First-principles data

bare, unpassivated (110) In0.5Ga0.5As, Ru atom (bonded to 4 O, and to As of the surface) of intact adsorbed RuO4, θ = 0.69 nm⁻² by r²SCAN ΔSCF on r²SCAN+rVV10 geometries (remark: not checked against measurements; the alloy is an ordered stand-in; a bond of the surface opens; less sure, as electrons probably drifted into a level that the hole pulls down; less sure for a transition metal in a compound) => EB(Ru 3d5/2) − EB(Ru 3d5/2 of Ru bonded to 4 O in gas-phase RuO4) -7.09 eV, final-state component ΔE_final of the Ru 3d5/2 shift from Ru bonded to 4 O in RuO4 gas -3.37 eV